Computed values

Calculations on the elementary step cyclo[C(CH2CH3)(SiI3)CHCHCHCH]* ⟶ cyclo[C(CH2CH3)(SiI2)CHCHCHCH]* + I* on the Ru/Si-terminated (110) facet of RuSi in the CsCl structure with harmonic transition-state theory on optB88-vdW//rev-vdW-DF2 (remark: the same calculation in rev-vdW-DF2 missed its lab check on barriers) yield a log10 of the rate constant of the forward reaction in s⁻¹ at 200 °C of 8.9, a log10 of the rate constant of the forward reaction in s⁻¹ at 300 °C of 9.5, a log10 of the rate constant of the forward reaction in s⁻¹ at 400 °C of 10.0, a log10 of the reverse rate constant in s⁻¹ at 300 °C, per site at unit coverages of -7.8 and a common logarithm of the reaction probability per molecule striking the surface from the gas at 300 °C of 0.0.
Calculations on the reaction MoO2F2* + H* → MoO2F* + HF* on the Mo(110) surface with harmonic transition-state theory on rev-vdW-DF2 (remark: this method missed its lab check on barriers; only an estimate, as no saddle converged) yield a log10 of the forward rate constant in site⁻¹ s⁻¹ at 200 °C and unit coverages of -5.1, a log10 of the forward rate constant in site⁻¹ s⁻¹ at 300 °C and unit coverages of -1.6, a log10 of the forward rate constant in site⁻¹ s⁻¹ at 400 °C and unit coverages of 0.9 and a log10 of the reverse rate constant in s⁻¹ at 300 °C, per site at unit coverages of 9.1.